First-principles data

When extra-framework Cu at the Ga site of FER zeolite containing 0 Ge is calculated with PBE-D4, the energy released on binding N2 is 91.7 kJ mol⁻¹, the energy released on binding CO2 is 46.5 kJ mol⁻¹, the density is 1.95 g/cm^3 and the maximum diameter of a sphere that can diffuse through is 3.8 Å.